compound  space group  case  functional  result
Mn2PbCl6  P-31m  +2% axial strain in the [0001] direction  PET-OMat-S (machine-learned potential)  mean atomic volume 26 Å3/atom
CuAgF6  P312  applied [1-100]–[0001] shear of +1.2%  GGA-PBEsol  computed E_g 0.0 eV
Pt5CoFe  R3m  +1.5% axial strain in the [0001] direction  GGA-PBEsol  average transverse strain -0.376 %
BeTl2TiTe4  Fmm2  -  GGA-PBEsol  ΔH_f -0.3 eV/atom
C13H12N2O2  P-1  biaxially strained by +2.4% in the (001) plane  DFT-LDA  directionally averaged hole effective mass (harmonic mean) 5.504 m₀
Al4AgNi2  R3m  -  r2SCAN meta-GGA  mean atomic volume 14 Å3/atom
SrMgAl4  P6/mmm  -  vdW-DF-cx  mean atomic volume 22 Å3/atom
MgTe (magnesium telluride)  P42/mnm  under uniaxial strain of +1% in the [100] direction, other dimensions fixed  TASK  median photon energy of the optical transitions 7.201 eV